Calculated properties

When Nb substituting for Hf in HfSi2 (C2/c) (1 in 10) is calculated with HSE03, the average DOS within approximately ±0.4 eV of the Fermi level is 0.258 states/eV per atom.
When Ca4Pt4Si3Ge (R3) is calculated with LDA, the average DOS within approximately ±0.4 eV of the Fermi level is 0.289 states/eV per atom.
When Sr4YSe5 (I4/m) is calculated with r2SCAN, the average DOS within approximately ±0.4 eV of the Fermi level is 0.270 states/eV per atom.
When $\mathrm{Mn_{Ta}}$ in TaCo$_{2}$Al (Fm$\bar{3}$m) (substituted fraction x = 1/8) is calculated with PBEsol, the average DOS within approximately ±0.4 eV of the Fermi level is 0.530 states/eV per atom, the spin polarization near E$_{F}$ is 12.65 %, the total spin moment m$_{s}$ of the cell is 17.79 μ_B and the max. atomic spin moment m$_{s}$ is 3.249 μ_B.
When neutral $\mathrm{H_{i}}$ in AuAsTe (P$\bar{1}$) (cell size N$_{atoms}$ = 30) is calculated with HSE06, the average DOS within approximately ±0.4 eV of the Fermi level is 0.260 states/eV per atom.
We ran r²SCAN+rVV10 on a neutral S vacancy in Zr5Sb3S (P-31m) (54-atom cell) and found that its average DOS within approximately ±0.4 eV of the Fermi level is 0.516 states/eV per atom.
When a neutral N vacancy in Ti2NAs (P63/mmc) (32-atom cell) is calculated with HSE06, the average DOS within approximately ±0.4 eV of the Fermi level is 0.368 states/eV per atom.
When neutral $\mathrm{Au_{Zn}}$ in Au$_{4}$AgZn$_{2}$Al (R$\bar{3}$m) (cell size N$_{atoms}$ = 32) is calculated with HSE06, the average DOS within approximately ±0.4 eV of the Fermi level is 0.230 states/eV per atom.